First-principles data

| Crystal | Space group | Case | Method | Remark | Surface energy per unit area [J m-2] |
|---|---|---|---|---|---|
| ordered SnS₀.₅SeTe₀.₅ (110) surface | Imm2, no. 44 | 10.9 Å film | HSE06 hybrid DFT | doubtful: it includes the strain energy of another functional's geometry | 0.23 |
| IrLaCa₂ (001) surface | Pnma, no. 62 | 9.8 Å film | HSE06 hybrid DFT | doubtful: it includes the strain energy of another functional's geometry | 0.77 |
| Ru₃VGe₂ (101) surface | P4/mmm, no. 123 | 5.7 Å film | PET-OMat-S (machine-learned potential) | - | 1.84 |
| ZrPt7Ge2 | I4/mmm | (100) surface, 6.0 Å film | HSE06 hybrid DFT | doubtful: it includes the strain energy of another functional's geometry | 1.86 |